Simulation summary

Q: What does r2SCAN+rVV10 with HSE06 band edges give for the point defect Er_W in 2H-tungsten disulphide in P6_3/mmc, hexagonal (Δμ_i = 0 for all elements, relative to the elemental phases) (remark: the guest's 4f shell is frozen; not checked against measurements)?
A: The formation energy with the Fermi level at midgap is -0.15 eV and the ground-state defect charge for E_F − E_V = E_g/2 is -1 e.

Task: estimate the rev-vdW-DF2 with HSE06 band edges result for the point defect W_Ge in diamond-cubic germanium in Fd-3m, cubic (Δμ_i = 0 for all elements, relative to the elemental phases) (remark: an unsure finite-size correction; not checked against measurements).
Answer: formation energy with the Fermi level at midgap 3.69 eV and ground-state defect charge for E_F − E_V = E_g/2 0.00 e

Q: What does HSE06 give for interstitial Ta in ferroelectric LiNbO3 in R3c (with the pure elements as reservoirs) (remark: a lower state may be missing; an unsure finite-size correction; the guest may have taken a host atom's site; a hybrid suits this metal reservoir poorly; not checked against measurements)?
A: The formation energy with the Fermi level at midgap is -6.34 eV, the ground-state defect charge for E_F − E_V = E_g/2 is 5 e and the defect formation energy at the valence band maximum (q = +5) is -19.42 eV.

Q: What does r2SCAN with HSE06 band edges give for Al on C's site in 3C-SiC in F-43m (with the pure elements as reservoirs) (remark: not checked against measurements)?
A: The formation energy with the Fermi level at midgap is 7.48 eV and the ground-state defect charge for E_F − E_V = E_g/2 is 1 e.

Q: What does r2SCAN with HSE06 band edges give for the point defect Bi_Zr in tetragonal zirconium orthosilicate (ZrSiO4) in I4_1/amd, tetragonal (Δμ_i = 0 for all elements, relative to the elemental phases) (remark: not checked against measurements)?
A: The formation energy with the Fermi level at midgap is 8.27 eV and the ground-state defect charge for E_F − E_V = E_g/2 is -1 e.

Task: estimate the r2SCAN with HSE06 band edges result for the point defect Co_i in polar orthorhombic zirconium oxide (optimal growth conditions for doping, Co at 0 eV on a chemical-potential scale where the pure element is 0) (remark: a lower state may be missing; not checked against measurements).
Answer: formation energy with the Fermi level at midgap 2.53 eV

Task: estimate the rev-vdW-DF2 with HSE06 band edges result for the point defect Mo_W in 2H-tungsten diselenide (Δμ_i = 0 for all elements, relative to the elemental phases) (remark: not checked against measurements).
Answer: formation energy with the Fermi level at midgap -0.41 eV and ground-state defect charge for E_F − E_V = E_g/2 0.00 e

Q: What does r2SCAN with HSE06 band edges give for La on Y's site in rhombohedral YOF in R-3m (with the pure elements as reservoirs) (remark: not checked against measurements)?
A: The formation energy with the Fermi level at midgap is 0.53 eV and the ground-state defect charge for E_F − E_V = E_g/2 is 0.00 e.

Task: estimate the rev-vdW-DF2 with HSE06 band edges result for the point defect Zn_Al in monoclinic Al7BN8 in Cm, monoclinic (ordered alloy, 4b site with 4 N nearest neighbors at an average distance of 1.90 Å, chemical potentials set to those of the pure elements) (remark: not checked against measurements).
Answer: formation energy with the Fermi level at midgap 3.10 eV and ground-state defect charge for E_F − E_V = E_g/2 -1 e

Q: What does r2SCAN with HSE06 band edges give for the point defect Si_i in macedonite (lead titanium oxide) (Δμ_i = 0 for all elements, relative to the elemental phases) (remark: a lower state may be missing; an unsure finite-size correction; not checked against measurements)?
A: The formation energy with the Fermi level at midgap is -1.00 eV and the ground-state defect charge for E_F − E_V = E_g/2 is 4 e.

Q: What does HSE06 give for the point defect Cl_i in zinc-blende gallium(III) arsenide in F-43m, cubic (Δμ_i = 0 for all elements, relative to the elemental phases) (remark: a lower state may be missing; not checked against measurements)?
A: The formation energy with the Fermi level at midgap is 1.99 eV, the ground-state defect charge for E_F − E_V = E_g/2 is 1 e, the defect formation energy at the valence band maximum (q = +1) is 1.31 eV and the defect formation energy at the valence band maximum (q = -1) is 3.31 eV.

Q: What does HSE06 give for the point defect Zr_Al in B3 aluminium phosphide (Δμ_i = 0 for all elements, relative to the elemental phases) (remark: a hybrid suits this metal reservoir poorly; not checked against measurements)?
A: The formation energy with the Fermi level at midgap is 0.58 eV, the ground-state defect charge for E_F − E_V = E_g/2 is 1 e, the defect formation energy at the valence band maximum (q = +1) is -0.56 eV and the defect formation energy at the valence band maximum (q = 0) is 1.27 eV.

Q: What does rev-vdW-DF2 with HSE06 band edges give for the point defect C_Zr in triclinic ordered Hf0.5Zr0.5O2 in P-1, triclinic (ordered alloy, elemental reference states for all atomic chemical potentials) (remark: not checked against measurements)?
A: The formation energy with the Fermi level at midgap is 8.83 eV and the ground-state defect charge for E_F − E_V = E_g/2 is 0.00 e.

Task: estimate the HSE06 result for the point defect S_N in beta-silicon nitride (2c Wyckoff site, 3 Si neighbors at an average of 1.73 Å, chemical potentials referenced to the elemental phases (Δμ_i = 0)) (remark: not checked against measurements).
Answer: formation energy with the Fermi level at midgap 4.04 eV, ground-state defect charge for E_F − E_V = E_g/2 1 e, defect formation energy at the valence band maximum (q = +1) 1.15 eV and defect formation energy at the valence band maximum (q = -1) 8.95 eV

Task: estimate the rev-vdW-DF2 with HSE06 band edges result for In on Ta's site in Ta3N5 in Cmcm (on the 8f site with 6 N neighbours at a mean 2.09 Å, with the pure elements as reservoirs) (remark: not checked against measurements).
Answer: formation energy with the Fermi level at midgap 5.77 eV and ground-state defect charge for E_F − E_V = E_g/2 -2 e

Q: What does r2SCAN+rVV10 with HSE06 band edges give for the point defect O_i in 2H-molybdenum(IV) sulfide in P6_3/mmc, hexagonal (Δμ_i = 0 for all elements, relative to the elemental phases) (remark: a lower state may be missing; not checked against measurements)?
A: The formation energy with the Fermi level at midgap is -0.18 eV and the ground-state defect charge for E_F − E_V = E_g/2 is 0.00 e.

Q: What does rev-vdW-DF2 with HSE06 band edges give for Zn on As's site in α-As2Te3 in C2/m (on the 4i site with 6 Te neighbours at a mean 2.88 Å, with the pure elements as reservoirs) (remark: not checked against measurements)?
A: The formation energy with the Fermi level at midgap is -0.24 eV and the ground-state defect charge for E_F − E_V = E_g/2 is -1 e.

Task: estimate the rev-vdW-DF2 with HSE06 band edges result for the point defect N_O in rutile titania in P4_2/mnm, tetragonal (Δμ_i = 0 for all elements, relative to the elemental phases) (remark: not checked against measurements).
Answer: formation energy with the Fermi level at midgap 4.39 eV and ground-state defect charge for E_F − E_V = E_g/2 -1 e

Task: estimate the rev-vdW-DF2 with HSE06 band edges result for the point defect O_Si in diamond cubic silicon (Δμ_i = 0 for all elements, relative to the elemental phases) (remark: not checked against measurements).
Answer: formation energy with the Fermi level at midgap -0.78 eV and ground-state defect charge for E_F − E_V = E_g/2 0.00 e

Q: What does HSE06 give for the point defect S_O in tetragonal stannous oxide (Δμ_i = 0 for all elements, relative to the elemental phases) (remark: an unsure finite-size correction; not checked against measurements)?
A: The formation energy with the Fermi level at midgap is 3.21 eV, the ground-state defect charge for E_F − E_V = E_g/2 is 0.00 e and the defect formation energy at the valence band maximum (q = 0) is 3.21 eV.

Q: What does rev-vdW-DF2 with HSE06 band edges give for Si on B's site in zinc-blende BP in F-43m (with the pure elements as reservoirs) (remark: not checked against measurements)?
A: The formation energy with the Fermi level at midgap is 2.10 eV and the ground-state defect charge for E_F − E_V = E_g/2 is 1 e.

Task: estimate the r2SCAN+rVV10 with HSE06 band edges result for Ba on Ge's site in alpha-GeTe in R3m (with the pure elements as reservoirs) (remark: not checked against measurements).
Answer: formation energy with the Fermi level at midgap -2.84 eV and ground-state defect charge for E_F − E_V = E_g/2 0.00 e

Q: What does HSE06 give for As on Al's site in GaAl7N8 in Cm (an ordered alloy, on the 2a site with 4 N neighbours at a mean 1.90 Å, with the pure elements as reservoirs) (remark: not checked against measurements)?
A: The formation energy with the Fermi level at midgap is 5.44 eV, the ground-state defect charge for E_F − E_V = E_g/2 is 2 e, the defect formation energy at the valence band maximum (q = +2) is 0.21 eV, the defect formation energy at the valence band maximum (q = 0) is 6.49 eV and the defect formation energy at the valence band maximum (q = -2) is 15.50 eV.

Q: What does rev-vdW-DF2 with HSE06 band edges give for the point defect Ru_Ti in cubic strontium titanium oxide in Pm-3m, cubic (Δμ_i = 0 for all elements, relative to the elemental phases) (remark: not checked against measurements)?
A: The formation energy with the Fermi level at midgap is 6.51 eV and the ground-state defect charge for E_F − E_V = E_g/2 is 1 e.

Q: What does r2SCAN with HSE06 band edges give for Al on Si's site in α-quartz SiO2 in P3221 (with the pure elements as reservoirs) (remark: not checked against measurements)?
A: The formation energy with the Fermi level at midgap is 0.64 eV and the ground-state defect charge for E_F − E_V = E_g/2 is -1 e.

Q: What does r2SCAN with HSE06 band edges give for the point defect B_Hf in m-hafnium dioxide (Δμ_i = 0 for all elements, relative to the elemental phases) (remark: not checked against measurements)?
A: The formation energy with the Fermi level at midgap is 5.61 eV and the ground-state defect charge for E_F − E_V = E_g/2 is -1 e.

Task: estimate the r2SCAN with HSE06 band edges result for the point defect Hf_Pb in rhombohedral ordered PbZr0.5Ti0.5O3 in R3m, rhombohedral (substitutional 3a site bonded to 9 O, mean bond length at the site 2.77 Å, atoms exchanged with the pure elemental phases) (remark: a lower state may be missing; not checked against measurements).
Answer: formation energy with the Fermi level at midgap -4.67 eV and ground-state defect charge for E_F − E_V = E_g/2 2 e

Task: estimate the rev-vdW-DF2 with HSE06 band edges result for Ga on Ge's site in rutile GeO2 in P42/mnm (with the pure elements as reservoirs) (remark: not checked against measurements).
Answer: formation energy with the Fermi level at midgap 0.45 eV and ground-state defect charge for E_F − E_V = E_g/2 -1 e

Task: estimate the rev-vdW-DF2 with HSE06 band edges result for Y on Zn's site in Zn2SnO4 in P4122 (on the 4c site with 4 O neighbours at a mean 1.99 Å, with the pure elements as reservoirs) (remark: not checked against measurements).
Answer: formation energy with the Fermi level at midgap -5.26 eV and ground-state defect charge for E_F − E_V = E_g/2 1 e

Task: estimate the rev-vdW-DF2 with HSE06 band edges result for the point defect B_i in zinc-blende cadmium(II) sulfide in F-43m, cubic (Δμ_i = 0 for all elements, relative to the elemental phases) (remark: a lower state may be missing; an unsure finite-size correction; not checked against measurements).
Answer: formation energy with the Fermi level at midgap 1.97 eV and ground-state defect charge for E_F − E_V = E_g/2 3 e

Task: estimate the r2SCAN with HSE06 band edges result for the point defect B_N in alpha-gallium(III) nitride (Δμ_i = 0 for all elements, relative to the elemental phases) (remark: not checked against measurements).
Answer: formation energy with the Fermi level at midgap 5.16 eV and ground-state defect charge for E_F − E_V = E_g/2 0.00 e

Task: estimate the r2SCAN+rVV10 with HSE06 band edges result for the point defect Sb_Mo in 2H-molybdenum ditelluride (Δμ_i = 0 for all elements, relative to the elemental phases) (remark: not checked against measurements).
Answer: formation energy with the Fermi level at midgap 3.44 eV and ground-state defect charge for E_F − E_V = E_g/2 -1 e